intermetallic BaSr3Pd in Pm-3m, cubic | r2SCAN+SOC | density of states within about 0.4 eV of the Fermi energy: 0.833 states/eV per atom
intermetallic Rh2Al3 in P-3m1, trigonal, neutral vacant Al site (6-fold site), 30-site supercell, μ_Al at the Al-rich limit | hybrid DFT (HSE06) (remark: doubtful: it includes the strain energy of another functional's geometry) | E_f: 3.29 eV
intermetallic Sr2Pd3AgBi4 in P-4m2, tetragonal, neutral interstitial Ag, calculated in a cell of 30 atoms | BEEF-vdW | density of states within about 0.4 eV of the Fermi energy: 0.415 states/eV per atom
LaSnSe (lanthanum tin selenide) in I4/mmm, tetragonal, (100) face, d_slab = 4.2 Å | DFT (LDA) | density of states within about 0.2 eV of the Fermi energy: 0.771 states/eV per atom
intermetallic TiCoNi4Al4 in P1, triclinic | DFT (r2SCAN) | cell parameter a: 4.074 Å | lattice constant b: 5.007 Å | length of lattice vector c: 6.430 Å
CaNiO3 in R-3c, (11-20) surface, 8.0 Å film | hybrid DFT (HSE06) | VBM depth below vacuum: 7.41 eV
SrPtH4 (strontium platinum hydride) in Immm, orthorhombic, (001) face, d_slab = 14.0 Å | DFT (r2SCAN) | electron affinity (EA): 3.99 eV
intermetallic Co7Ni2 in P-31m, trigonal | hybrid DFT (HSE06) (remark: doubtful: the cells may be in different spin or electronic states, so their differences needn't come from the stated change) | density of states within about 0.4 eV of the Fermi energy: 0.343 states/eV per atom | spin polarisation near the Fermi level: -54.65 % | maximum atom-resolved spin moment: 2.042 μB
intermetallic FeCoNi3 in I4mm, tetragonal | DFT-PBEsol | mean atomic volume: 10.5 Å3/atom
intermetallic Mg4Co in C2/c, monoclinic, (001) face, d_slab = 7.8 Å | PBEsol+DMFT | maximum long-time d-shell magnetic moment in the paramagnetic phase: 0.442 μB | largest instantaneous d-shell magnetic moment: 1.343 μB | mass enhancement m*/m: 1.538
CePdSb2 in P4/nmm, neutral Sb vacancy (4-fold site), 32-atom cell, from the pure elements | rev-vdW-DF2 (remark: doubtful: it includes the strain energy of another functional's geometry) | E_f: 2.30 eV
RbScHgBr6 (rubidium scandium mercury bromide) in P312, trigonal | PET-OMAD-S (machine-learned potential) | bulk elastic modulus: 12 GPa
C3Hf4LuN3Y in P2/m, monoclinic | hybrid DFT (HSE06) | calculated VBM–CBM gap: 0.00 eV
InSe2 (indium selenide) in C2/m, monoclinic, free-standing 2D crystal, number of layers: 3 | HSE06+D3 | VBM depth below vacuum: 6.04 eV
intermetallic Ti6AuGa5 in Immm, orthorhombic, (001) face, d_slab = 17.7 Å | r2SCAN+SOC | WF: 4.15 eV
Pb4Se3Sr2Te3 in C2/m, monoclinic | GLLB-SC (remark: doubtful) | harmonic mean of the directional hole effective masses: 0.263 m0